## bare C54-TiSi2(001), reaction SiMe2(NMe2)2 → SiMe2(NMe2)* + NMe2* (with further changes of bonds; SiMe2(NMe2)2 = bis(dimethylamino)dimethylsilane), 1.57 nm² cell
optB88-vdW//r2SCAN+rVV10 results
remark: r2SCAN+rVV10 missed its lab check on barriers; a lower path may exist; other bonds change too; the slab has a lower form
activation energy from the adsorbed state: 0.42 eV
apparent activation energy relative to the separated reactants: -0.90 eV

## pristine anatase TiO2(101), etch step *Ti + *OH + HCl(g) → *Ti-Cl + H2O(g) (HCl turning OH into H2O; once the site has reacted with 1 HCl), surface unit cell of 1.16 nm²
HSE06-D3(BJ)//r2SCAN+rVV10 results
remark: not checked against measurements; the barrier may be largely the molecule's release from another site
activation barrier relative to the adsorbed state: 0.55 eV
E_TS relative to the separated reactants: -0.18 eV
reverse barrier from the adsorbed products: 0.56 eV
max_(i<j) (E_j − E_i) along the reaction path, including desorption: 0.69 eV

## amorphous SiO2 with 4.1 OH per nm², reaction O-H* + SiHCl3 → O-SiHCl2* + HCl (first ligand exchange), 1.45 nm² cell
ωB97M-V//r2SCAN+rVV10 with a CCSD(T) cluster correction results
remark: r2SCAN+rVV10 missed its lab check on barriers; one patch of a glass that a learned potential made
activation barrier relative to the adsorbed state: 1.10 eV
TS energy vs. separated reactants: 0.44 eV
reverse barrier from the adsorbed products: 1.11 eV
ΔE‡_overall, largest rise from any state to a subsequent one, desorption step included: 1.10 eV

## clean (110) facet of W, reaction C6H9* + H2 → hexyne + H* at a full inhibitor layer of 3-hexyne (bound by hexyne → C6H9* + ½ H2; 3.4 per nm²), 1.48 nm² surface unit cell
RPBE//r2SCAN+rVV10 results
remark: r2SCAN+rVV10 missed its lab check on layers' densities and losses; a barrierless path may exist; a higher saddle may lie on the way; the saddle may be that of another motion
activation energy from the adsorbed state: 0.84 eV
apparent activation energy relative to the separated reactants: 0.86 eV

## otherwise Cl-covered Si(001)-2×1, reaction GeH3Cl(g) → GeH3* + Cl* (dissociative adsorption) at the two atoms of one dimer (bare Si and bare Si), 2.36 nm² cell
RPBE//r2SCAN+rVV10 results
remark: r2SCAN+rVV10 missed its lab check on barriers
energy barrier relative to the adsorbed reactants: 0.14 eV
energy of the transition state with respect to the infinitely separated reactants: -0.03 eV
barrier ΔE‡ to the back reaction: 1.80 eV

## α-Al2O3(0001), hydroxylated, 15.3 bridging OH groups/nm², reaction OH* + EtSH → SEt* + H2O (surface group's replacement), surface cell area 1.37 nm²
rev-vdW-DF2//r2SCAN+rVV10 results
remark: not checked against measurements; a lower path may exist; the product isn't quite the equation's
activation barrier relative to the adsorbed state: 2.60 eV
TS energy vs. separated reactants: 2.12 eV
reverse barrier from the adsorbed products: 0.76 eV
ΔE‡_overall, largest rise from any state to a subsequent one, desorption step included: 2.70 eV

## hydrogen-passivated germanium (110) surface, reaction H* + H* → H2(g) (recombinative desorption) at two bonded surface atoms (Ge-H and Ge-H), surface cell area 1.36 nm²
HSE06-D3(BJ)//r2SCAN+rVV10 results
remark: r2SCAN+rVV10 missed its lab check on barriers
ΔE‡: 2.52 eV
reverse barrier from the adsorbed products: 1.19 eV

## Si(001)-(2×1)-H surface with the in-plane lattice strained −1.5% from its unstrained value, reaction C (second layer) + Si (top layer) → C (top layer) + Si (second layer) (direct exchange between the top two layers; the two bonded atoms swap places directly, with no adatom or vacancy to help), surface cell area 2.29 nm²
HSE06-D3(BJ)//r2SCAN+rVV10 with a ωB97M-V cluster correction results
remark: not checked against measurements; a spin crossing wasn't calculated; a structure isn't fully relaxed; its electronic state is in doubt
ΔE‡: 3.26 eV
ΔE‡_rev: 3.51 eV

## clean (110) facet of Mo, reaction MoCl5 → MoCl5* (between the inhibitors) at a full inhibitor layer of 1-hexyne (bound by BuCCH → C6H9* + ½ H2; 5.9 per nm²), less one molecule per cell,, 1.54 nm² surface unit cell
optB88-vdW//r2SCAN+rVV10 results
remark: not checked against measurements; the adsorbed precursor is ionized, so this holds only at about one per cell; the top may be a constrained point on the way into the layer
activation energy from the adsorbed state: 0.69 eV

## clean TiN (100) facet, reaction HfCl4 → HfCl3* + Cl* at a full inhibitor layer of butylphosphonic acid (bound by BuPO3H2 → PC4H10O3* + ½ H2; 5.6 per nm²), 1.78 nm² surface unit cell
rev-vdW-DF2//r2SCAN+rVV10 results
remark: not checked against measurements; from a constrained structure, not a true saddle; its electronic state is in doubt
activation energy from the adsorbed state: 7.84 eV

## bare monoclinic HfO2(-111), reaction SiMe3Cl → SiMe3* + Cl* (dissociative adsorption), surface cell area 1.31 nm²
RPBE//r2SCAN+rVV10 results
remark: r2SCAN+rVV10 missed its lab check on barriers; a lower path may exist
activation barrier relative to the adsorbed state: 0.87 eV
TS energy vs. separated reactants: 1.08 eV
ΔE‡_rev: 1.67 eV
overall energy barrier (largest rise from any state to a later one): 1.08 eV

## AlN(0001) with 0.75 ML OH and 0.25 ML H2O on the top-layer Al sites, etch step *Al + *OH + HF(g) + NH3(g) → *Al-F + H2O(g) + NH3(g) (HF turning OH into H2O, with NH3 as the proton's relay), 1.00 nm² supercell
RPBE//r2SCAN+rVV10 results
remark: not checked against measurements; a barrierless path may exist; a higher saddle may lie on the way; other bonds change too; the polar slab has an unscreened field; the saddle covers only a later part of the step; the surface is metastable, as it has a lower form
activation energy E_a referenced to the path's starting point: 0.95 eV
E_TS (relative to separated reactants): 0.11 eV

## β-Si3N4 (0001) surface with NH2 and NH densities of 6.0 and 6.0 nm⁻², respectively, reaction N-Hf(NMe2)3* + NH3 + NH3 → N-Hf(NH2)(NMe2)2* + HNMe2 + NH3 (co-reactant's ligand exchange; following N-H* + Hf(NMe2)4 → N-Hf(NMe2)3* + HNMe2; the grafted Hf is bonded to one NH and one NH2 of the surface), surface cell area 1.50 nm²
rev-vdW-DF2//r2SCAN+rVV10 results
remark: r2SCAN+rVV10 missed its lab check on barriers
activation barrier relative to the adsorbed state: 1.08 eV
TS energy vs. separated reactants: 0.08 eV
reverse barrier from the adsorbed products: 0.48 eV
ΔE‡_overall, largest rise from any state to a subsequent one, desorption step included: 1.11 eV

## dimerized Si0.5Ge0.5(100)-(2×1) with all dimer atoms singly capped by hydrogen, etch step (*Ge)2SiH2 → the surface without it + SiH2(g) (SiH2 leaving; once the site has reacted with 1 H2), cleavage of the 2.38 Å bond of the Si initially coordinated by H at 1.49 and 1.49 Å and Ge at 2.38 and 2.38 Å, cell area 1.22 nm²
HSE06-D3(BJ)//r2SCAN+rVV10 results
remark: r2SCAN+rVV10 missed its lab check on barriers; no saddle was found; one random arrangement of the alloy
E_act: 4.54 eV

## α-AlF3(01-12) with one extra AlF3 formula unit, ligand transfer F* + NbCl5 → Cl* + NbFCl4, which hands Cl to the added Al atom (originally bonded to 5 F), surface unit cell of 1.92 nm²
r2SCAN+rVV10 results
remark: this method missed its lab check on barriers; a higher saddle may lie on the way; a lower path may exist; the barrier may be largely the molecule's release from another site
activation barrier relative to the adsorbed state: 1.60 eV
E_TS relative to the separated reactants: -0.21 eV
reverse barrier from the adsorbed products: 1.33 eV
max_(i<j) (E_j − E_i) along the reaction path, including desorption: 1.88 eV

## (100) face of MgO with no preadsorbed species, etch step SOCl2(g) → Cl (on 1 Mg) + SOCl (on 2 Mg and 1 O) (SOCl2 breaking its S-Cl bond), 1.41 nm² supercell
HSE06-D3(BJ)//r2SCAN+rVV10 results
remark: not checked against measurements; a lower path may exist
activation barrier relative to the adsorbed reactants: 0.75 eV
E_TS (relative to separated reactants): -0.15 eV
backward activation energy E_a,b: 1.59 eV
overall energy barrier (largest rise from any state to a later one): 0.75 eV

## otherwise H-passivated C(111) diamond surface, reaction C2H2(g) → C2H2* (addition to dangling bonds; one C atom bonds to the bare site) at a bare C atom, H bonded to a neighbouring C, A = 0.88 nm² per cell
ωB97M-V//r2SCAN+rVV10 results
remark: r2SCAN+rVV10 missed its lab check on barriers
activation barrier relative to the adsorbed state: 0.40 eV
TS energy vs. separated reactants: 0.16 eV
ΔE‡_rev: 1.17 eV
overall energy barrier (largest rise from any state to a later one): 0.40 eV

## hydroxylated m-ZrO2(-111) with 4.5 bridging OH groups per nm², reaction (O)2Zr(NMe2)2* + H2O → (O)2Zr(NMe2)(OH)* + HNMe2 (co-reactant's ligand exchange; following O-H* + Zr(NMe2)4 → O-Zr(NMe2)3* + HNMe2 and then O-H* + O-Zr(NMe2)3* → (O)2Zr(NMe2)2* + HNMe2; the grafted Zr is bonded to four O of the surface), surface cell area 1.33 nm²
rev-vdW-DF2//r2SCAN+rVV10 results
remark: r2SCAN+rVV10 missed its lab check on barriers; a higher saddle may lie on the way; the saddle covers only a later part of the step
energy barrier measured from the start of the path: 0.20 eV
TS energy vs. separated reactants: -1.17 eV
reverse barrier height with respect to an intermediate: 0.24 eV
ΔE‡_overall, largest rise from any state to a subsequent one, desorption step included: 1.43 eV

## a-SiO_x with x = 1.75 (simulation cell: Si40O70), reaction Si-O + H2O → Si-OH + H-O of one molecule with one Si-O bond, for the bond that gave the lowest TS in the search
r2SCAN on r2SCAN+rVV10 geometries results
remark: barely checked against measurements; the glass is a bond-switching model; probably about 0.2 eV too low, to judge by coupled cluster on molecules
ΔE‡ relative to the molecule's lowest minimum beside the bond: 0.82 eV

## amorphous Ta2O5 with 4.7 OH per 100 Å² of surface, reaction O-H* + HfCp(OMe)3 → O-Hf(OMe)3* + CpH (HfCp(OMe)3 = (cyclopentadienyl)trimethoxohafnium), 1.27 nm² surface unit cell
ωB97M-V//r2SCAN+rVV10 results
remark: r2SCAN+rVV10 missed its lab check on barriers; includes a rearrangement of the surface; one patch of a glass that a learned potential made; the slab has a lower form
activation energy from the adsorbed state: 1.34 eV

## Si(001)-(2×1):H surface, apart from the reacting sites, reaction SiHCl3(g) → SiHCl2* + Cl* (dissociative adsorption; SiHCl2 goes to the Sn atom and Cl to the Si atom) at the two atoms of one dimer (bare Si and bare Sn), surface cell area 2.36 nm²
HSE06-D3(BJ)//r2SCAN+rVV10 results
remark: r2SCAN+rVV10 missed its lab check on barriers
activation barrier relative to the adsorbed state: 0.48 eV
TS energy vs. separated reactants: -0.07 eV
ΔE‡_rev: 2.00 eV
overall energy barrier (largest rise from any state to a later one): 0.48 eV

## clean amorphous InGaZnO4 surface, etch step *In + *OH + HBr(g) → *In-Br + H2O(g) (HBr turning OH into H2O, with its Br going to In; once the site has reacted with 1 HBr), surface unit cell of 1.16 nm²
r2SCAN+rVV10 results
remark: not checked against measurements; one patch of a glass that a learned potential made; the reference surface relaxed to a lower form
activation barrier relative to the adsorbed state: 0.40 eV
E_TS relative to the separated reactants: -0.32 eV

## clean (111) facet of Cu, reaction Hacac → C5H7O2* + H* (by C-H scission; Hacac = acetylacetone (enol)), 0.88 nm² surface unit cell
optB88-vdW//r2SCAN+rVV10 results
remark: r2SCAN+rVV10 missed its lab check on barriers
activation energy from the adsorbed state: 1.21 eV
apparent activation energy relative to the separated reactants: 0.52 eV